* Zr$_{2}$Pt$_{2}$AlSb (I-42d): r²SCAN Al NQCC (absolute value) 0.331 MHz, frequency of the uppermost Al NQR line 0.099 MHz, V$_{zz}$ at the Sb nucleus 1.03 ×10²¹ V/m², Sb quadrupolar asymmetry parameter η$_{Q}$ 0.00, Sb NQCC (absolute value) 13.5 MHz, frequency of the uppermost Sb NQR line 4.06 MHz
* CaCu$_{4}$Al (Cmmm): r²SCAN ε$_{2}$^inter(3 eV) 5.2, ε$_{2}$^inter(5 eV) 4.8